We ran r²SCAN on SrZn₂F₆ [C2/m] and found that its elastic stiffness constant C11 is 89.2 GPa, its elastic stiffness constant C12 is 43.6 GPa, its elastic stiffness constant C13 is 53.9 GPa, its elastic stiffness constant C22 is 116 GPa, its elastic stiffness constant C23 is 37.5 GPa and its elastic stiffness constant C33 is 97.5 GPa.

When FeCu₂ [I4/mmm] is calculated with r²SCAN, the spontaneous magnetization is 0.96 T and the spin polarization at EF is -49 %.